First-principles data

compound; space group; case; method; remark; result
monoclinic hafnia; -; silicon incorporated on the hafnium sublattice (SiHf), charge -1, spin 1/2, about C1 symmetry, nucleus: O with 3 Hf at 2.07 to 2.13 Å, 2.76 Å from the atom with the most spin; r²SCAN on HSE06 geometries; in a test radical the isotropic part was over 25% off the all-electron value; "¹⁷O isotropic hyperfine coupling constant -48.8 MHz; axial component of the ¹⁷O hyperfine tensor, (A∥ − A_iso)/2 -4.72 MHz"
alpha-quartz SiO2; P3221; Ge on Si's site next to P on Si's site, charge 0, spin 1/2, about C1 symmetry, nucleus: O with 1 Si at 1.61 Å and 1 Ge at 1.83 Å, 1.83 Å from the atom with the most spin; DD-PBE0 on HSE06 geometries; this charge is never the stable one; "¹⁷O isotropic hyperfine coupling constant -98.7 MHz; axial component of the ¹⁷O hyperfine tensor, (A∥ − A_iso)/2 -31.2 MHz; Voronoi spin population of the atom 0.177 electrons"